Formula & System & Functional & Remark & Result \\
\hline
low-density amorphous InGaZnO$_{4}$ (4.75 g/cm³) & O atom (bonded to 1 In and 2 Ga; 3.98 Å from the defect) at an O vacancy holding two H (charge +2; as one H on metal and a hydroxyl; the missing O was bonded to 2 In and 1 Ga; nearest metals Ga at 1.7 Å, In at 2.0 Å, In at 2.4 Å, Ga at 3.3 Å and Zn at 3.8 Å) & LAK on r2SCAN geometries & such values missed their lab check; a learned potential made the glass & NQCC C_Q for ¹⁷O 4.70 MHz \\
amorphous InGaZnO_x (In/Ga/Zn molar ratio 4/2/3) & O atom (bonded to 3 In and 1 Zn; 3.46 Å from the defect) at an O vacancy (charge 0; the missing O was bonded to 3 In; nearest metals In at 1.6 Å, In at 2.0 Å, In at 2.2 Å, Ga at 3.0 Å and Zn at 3.2 Å) & r²SCAN & such values missed their lab check; a learned potential made the glass & NQCC C_Q for ¹⁷O -4.16 MHz; EFG asymmetry parameter η 0.30 \\
non-crystalline Ga-Zn oxide of metal composition Ga:Zn = 1:1 & O atom (bonded to 2 Ga and 2 Zn; 3.57 Å from the defect) at interstitial H (charge +1; as a hydroxyl; nearest metals Zn at 2.4 Å, Zn at 2.4 Å, Zn at 2.5 Å, Ga at 2.6 Å and Ga at 2.7 Å) & HSE06 on r2SCAN geometries & such values missed their lab check; a learned potential made the glass; includes a lasting rearrangement of the glass & NQCC C_Q for ¹⁷O 3.67 MHz \\
amorphous InGaZnO_x (In/Ga/Zn molar ratio 5/1/3) & O atom (bonded to 2 In, 1 Ga and 1 Zn at 2.02 to 2.40 Å), no defects, quench #4 & r2SCAN with semicore states & such values missed their lab check; a learned potential made the glass & NQCC C_Q for ¹⁷O 4.67 MHz \\
amorphous In-Ga-Zn oxide (In:Ga:Zn = 2:1:1) & O atom (bonded to 1 In, 1 Ga and 2 Zn at 1.92 to 2.26 Å), defect-free, quenched sample 3 & LAK on r2SCAN geometries & such values missed their lab check; a learned potential made the glass & NQCC C_Q for ¹⁷O 2.87 MHz \\
amorphous InGaZnO_x (In/Ga/Zn molar ratio 1/1/4) & O atom (bonded to 1 In, 1 Ga and 1 Zn; 3.01 Å from the defect) at an O vacancy (charge +2; the missing O was bonded to 1 In, 1 Ga and 1 Zn; nearest metals In at 2.2 Å, Zn at 2.3 Å, Ga at 2.8 Å, Zn at 3.1 Å and Zn at 3.4 Å) & r²SCAN & such values missed their lab check; a learned potential made the glass & NQCC C_Q for ¹⁷O 4.13 MHz; EFG asymmetry parameter η 0.64 \\
amorphous Ga$_{2}$O$_{3}$ & O atom (bonded to 3 Ga; 2.24 Å from the defect) at an O vacancy holding one H (charge +1; as H on metal; the missing O was bonded to 4 Ga; nearest metals Ga at 1.8 Å, Ga at 2.1 Å, Ga at 2.2 Å, Ga at 2.3 Å and Ga at 3.4 Å) & HSE06 on r2SCAN geometries & such values missed their lab check; a learned potential made the glass & NQCC C_Q for ¹⁷O 5.71 MHz \\
non-crystalline In-Ga oxide of metal composition In:Ga = 1:1 & O atom (bonded to 3 Ga at 1.86 to 1.97 Å), no defects, quench #2 & r²SCAN & such values missed their lab check; a learned potential made the glass & NQCC C_Q for ¹⁷O 4.95 MHz; EFG asymmetry parameter η 0.30 \\
amorphous In-Ga-Zn oxide (In:Ga:Zn = 1:3:6) & O atom (of a hydroxyl; neighbours Zn at 1.94 Å (which has 4 O), Zn at 2.03 Å (5 O), Zn at 2.07 Å (4 O); H at 1.020 Å; 1.02 Å from the defect) at interstitial H (charge +1; as a hydroxyl; nearest metals Zn at 2.2 Å, Zn at 2.4 Å, Zn at 2.4 Å, Ga at 2.6 Å and Zn at 2.8 Å) & LAK on r2SCAN geometries & such values missed their lab check; a learned potential made the glass; includes a lasting rearrangement of the glass & NQCC C_Q for ¹⁷O -3.03 MHz; EFG asymmetry parameter η 0.39 \\
amorphous InGaZnO_x (In/Ga/Zn molar ratio 2/2/1) & O atom (bonded to 3 In and 1 Ga at 1.92 to 2.37 Å), no defects, quench #4 & r2SCAN with semicore states & such values missed their lab check; a learned potential made the glass & NQCC C_Q for ¹⁷O 2.75 MHz \\
amorphous In$_{2}$O$_{3}$ & O atom (bonded to 4 In at 2.15 to 2.17 Å), no defects, quench #4 & HSE06 on r2SCAN geometries & such values missed their lab check; a learned potential made the glass & NQCC C_Q for ¹⁷O -2.09 MHz \\
amorphous In-Ga-Zn oxide (In:Ga:Zn = 1:3:2) & O atom (bonded to 1 In, 1 Ga and 1 Zn; 3.21 Å from the defect) (the higher in coupling of 2 such) at an O vacancy (charge +2; the missing O was bonded to 2 Ga and 1 Zn; nearest metals Ga at 2.3 Å, Zn at 2.7 Å, Ga at 3.2 Å, Ga at 3.4 Å and Zn at 3.5 Å) & LAK on r2SCAN geometries & such values missed their lab check; a learned potential made the glass & NQCC C_Q for ¹⁷O 6.07 MHz \\
amorphous InGaZnO_x (In/Ga/Zn molar ratio 1/2/1) & O atom (bonded to 1 In and 3 Ga; to 2 In and 2 Ga without the defect; 2.12 Å from the defect) at an O vacancy (charge 0; the missing O was bonded to 1 In and 2 Ga; nearest metals In at 1.6 Å, Ga at 1.7 Å, Ga at 2.1 Å, Ga at 3.5 Å and Ga at 3.7 Å) & r²SCAN & such values missed their lab check; a learned potential made the glass & NQCC C_Q for ¹⁷O 2.60 MHz; EFG asymmetry parameter η 0.58 \\
amorphous InGaZnO_x (In/Ga/Zn molar ratio 2/1/3) & O atom (bonded to 1 In and 3 Zn; 3.01 Å from the defect) at interstitial H (charge -1; as a hydroxyl; nearest metals Zn at 2.5 Å, Zn at 2.6 Å, In at 2.7 Å, In at 2.9 Å and Zn at 2.9 Å) & HSE06 on r2SCAN geometries & such values missed their lab check; a learned potential made the glass; it may ionize in a larger cell; metals trap two of the electrons, and in HSE06 such forms are almost never as stable as charge +1 & NQCC C_Q for ¹⁷O 3.99 MHz \\
amorphous InGaZnO_x (In/Ga/Zn molar ratio 5/1/6) & O atom (bonded to 2 In and 2 Zn; 3.66 Å from the defect) at interstitial H (charge -1; as H on metal; nearest metals In at 1.9 Å, Zn at 1.9 Å, Zn at 3.0 Å, In at 3.1 Å and In at 3.3 Å) & r²SCAN & such values missed their lab check; a learned potential made the glass; usually not the lowest form at this charge & NQCC C_Q for ¹⁷O 2.55 MHz; EFG asymmetry parameter η 0.41 \\
amorphous Ga-Zn oxide (Ga:Zn = 2:1) & O atom (bonded to 2 Ga and 1 Zn; to 2 Ga and 2 Zn without the defect; 2.92 Å from the defect) at an O vacancy holding one H (charge +1; as H on metal; the missing O was bonded to 2 Ga and 1 Zn; nearest metals Ga at 1.8 Å, Zn at 2.2 Å, Ga at 2.8 Å, Ga at 3.1 Å and Ga at 3.3 Å) & LAK on r2SCAN geometries & such values missed their lab check; a learned potential made the glass & NQCC C_Q for ¹⁷O 4.82 MHz \\
non-crystalline In-Ga oxide of metal composition In:Ga = 3:1 & O atom (bonded to 2 In and 1 Ga at 1.89 to 2.15 Å), no defects, quench #1 & r²SCAN & such values missed their lab check; a learned potential made the glass & NQCC C_Q for ¹⁷O 3.83 MHz; EFG asymmetry parameter η 0.48 \\
amorphous InGaZnO_x (In/Ga/Zn molar ratio 3/1/2) & O atom (bonded to 2 In, 1 Ga and 1 Zn; to 1 In, 1 Ga and 1 Zn without the defect; 2.99 Å from the defect) at interstitial H (charge +1; as a hydroxyl; nearest metals In at 2.6 Å, In at 2.7 Å, In at 2.8 Å, Ga at 2.8 Å and In at 2.9 Å) & LAK on r2SCAN geometries & such values missed their lab check; a learned potential made the glass & NQCC C_Q for ¹⁷O -3.27 MHz \\
amorphous InGaZnO_x (In/Ga/Zn molar ratio 10/1/1) & O atom (bonded to 3 In; 3.26 Å from the defect) at an O vacancy (charge 0; the missing O was bonded to 3 In; nearest metals In at 1.5 Å, In at 1.9 Å, In at 2.6 Å, In at 3.0 Å and In at 3.5 Å) & r²SCAN & such values missed their lab check; a learned potential made the glass & NQCC C_Q for ¹⁷O 5.40 MHz; EFG asymmetry parameter η 0.47 \\
non-crystalline In-Zn oxide of metal composition In:Zn = 1:1 & O atom (bonded to 2 In and 2 Zn at 2.01 to 2.23 Å), no defects, quench #2 & r²SCAN & such values missed their lab check; a learned potential made the glass & NQCC C_Q for ¹⁷O -3.27 MHz; EFG asymmetry parameter η 0.83 \\